crystal & symmetry & theory & formation energy per atom [eV per atom] \\
\hline
Co₃IrSb₄Te₄ & R3 & PBEsol & -0.29 \\